| crystal | space group | case | experimental value | functional | remark | result |
|---|---|---|---|---|---|---|
| ordered Mg0.75Zn0.25O | No. 221 | - | - | GGA-PBE | - | formation energy -2.34 eV per atom |
| CuO3Pt2 | No. 139 | - | - | DFT-LDA | - | DOS near EF (about ±0.2 eV) 0.584 states/eV per atom |
| W3MoSe8 | Imm2 | -1.5% biaxial strain in the (010) plane | - | PBE+D3(BJ) | - | first-shell Mo bond distance (max.) 2.524 Å; perpendicular strain ε⊥ along the (010) normal 0.613 % |
| KLaSn2O6 | P4/mmm | - | - | DFT-LDA | - | me* 0.21 m_0 |
| N2NbTi | No. 187 | +1% strain applied along the [0001] axis | - | DFT-LDA | - | DOS near EF (about ±0.2 eV) 0.445 states/eV per atom; average Fermi velocity 3.718 10⁵ m/s |
| Fe2Ni | No. 225 | - | - | r²SCAN | - | net magnetization 2.28 μ_B/atom |
| TiBiFe2O6 | R3 | at 6 GPa | - | GGA-PBE | - | DOS near EF (about ±0.2 eV) 0.738 states/eV per atom; maximum atom-resolved spin moment 3.558 Bohr magnetons |
| MoNiPt | No. 44 | - | - | MACE-MPA-0 (machine-learned potential) | without LO-TO splitting | maximum zone-center phonon frequency (no LO-TO splitting) 193 cm-1 |
| HfO8SiTiZr | No. 3 | biaxial ε∥ = +2%, (100) plane | - | GGA-PBEsol | - | atomic volume 12.1 Å^3/atom |
| BC2Tl2 | No. 139 | - | - | PET-MAD-S 1.6 (machine-learned potential) | - | incompressibility 62 GPa |
| ordered Hf0.75Zr0.25Se2 | - | two-dimensional crystal, uniaxially strained by +1.5% along a shortest lattice vector | - | r²SCAN | - | directionally averaged hole effective mass (harmonic mean) 0.200 m_0 |
| NiPd | No. 59 | AFM, alternating (110) planes | - | GGA-PBE | - | net magnetization 0.00 μ_B/atom |
| PbSiGe2 | R3m | - | - | GGA-PBE | - | Debye characteristic temperature from elastic data 235.2 K |
| ordered W0.5Mo0.5Te2 | No. 187 | - | - | optB88-vdW | - | me* 0.50 m_0 |
| CdHgS2 | P4/mmm | - | - | r²SCAN | - | DOS near EF (about ±0.2 eV) 0.212 states/eV per atom; average Fermi velocity 4.831 10⁵ m/s |
| ordered Mg0.25Cd0.25Zn0.5O | No. 38 | - | - | GGA-PBEsol | - | atomic volume 13.5 Å^3/atom |
| AgCu3Rh2 | No. 6 | - | - | RPBE | - | DOS near EF (about ±0.2 eV) 0.865 states/eV per atom |
| Ag3AsCa3P2 | No. 189 | P-62m-ordered, unlike-pair fraction 67% | - | PET-OMat-S (machine-learned potential) | - | atomic volume 20.8 Å^3/atom |
| GaSbSeTe2 | - | two-dimensional crystal | - | PET-OMat-S (machine-learned potential) | without LO-TO splitting | maximum zone-center phonon frequency (no LO-TO splitting) 198 cm-1 |
| S2W | No. 194 | biaxial ε∥ = +1%, (0001) plane | unstrained S2W (P63/mmc): smallest direct gap = 2.0 eV (300 K, A exciton transition energy, exciton binding not added) | HSE | - | computed minimum direct energy gap 2.237 eV |
| CaNb5VO16 | Amm2 | - | - | PBE+U | - | formation energy -2.94 eV per atom |
| CaMgB8 | Pmn21 | -1.5% biaxial strain in the (001) plane | - | GGA-PBE | - | lattice parameter a 4.326 Å; length of lattice vector b 5.333 Å; cell parameter along the c axis 7.987 Å; crystal density 2.719 g/cm³; avg. NN distance rNN 1.862 Å; shortest B–neighbor distance in the first coordination shell 1.662 Å |
| Al2GeO7Si | No. 8 | - | - | GGA-PBE | - | me* 0.45 m_0 |
| CHfNNb | No. 123 | - | - | rev-vdW-DF2 | - | elastic stiffness c13 120.8 GPa; elastic stiffness c33 576.4 GPa; elastic stiffness c44 145.7 GPa; Voigt-Reuss-Hill Poisson ratio ν_VRH 0.238; longitudinal wave speed cL in a polycrystal 7.038 km/s; transverse wave speed cT in a polycrystalline solid 4.128 km/s |
| Ni | No. 229 | - | - | GGA-PBEsol | doubtful: it includes the strain energy of another functional's geometry | total energy with respect to the face-centered cubic phase 106.1 meV/atom |
| wurtzite CdS | - | biaxial ε∥ = +1.2%, (0001) plane | - | PET-MAD-S 1.6+D3(BJ) (machine-learned potential) | - | E_strain 1.963 meV/atom; mean in-plane stress σ∥ (positive = tensile) 1.048 GPa |
| YAl2N3 | P-3m1 | - | - | GGA-PBE | - | atomic volume 10.5 Å^3/atom |
| Ag2TiMoO6 | P4/mmm | - | - | CHGNet 0.3.0 (machine-learned potential) | - | arithmetic mean of the Voigt and Reuss shear moduli 61.83 GPa; polycrystalline Young's modulus (Hill) 164.9 GPa; elastic stiffness c11 299.2 GPa; elastic stiffness c12 101.6 GPa; elastic stiffness c13 98.75 GPa; elastic stiffness c33 289.7 GPa |
| AsB2N | No. 115 | - | - | r²SCAN | - | computed VBM–CBM gap 0.15 eV |
| alpha-BW | - | -1% strain applied along the [110] axis | unstrained BW (tetragonal, I41/amd): a = 3.1, c = 17 Å; unstrained BW (δ, tetragonal, I41/amd): density = 15.74 g/cm³ (theoretical (X-ray) density) | r²SCAN | - | lattice parameter a 3.118 Å; cell parameter along the c axis 16.96 Å; crystal density 15.68 g/cm³; avg. NN distance rNN 2.091 Å; shortest B–neighbor distance in the first coordination shell 1.882 Å; first-shell B bond distance (max.) 1.882 Å |
| GdO3Sc | No. 62 | - | - | r²SCAN | - | directionally averaged hole effective mass (harmonic mean) 1.022 m_0; maximum atom-resolved spin moment 6.754 Bohr magnetons |
| I2LiN2Sc | No. 14 | - | - | optB88-vdW | - | DOS near EF (about ±0.4 eV) 0.340 states/eV per atom |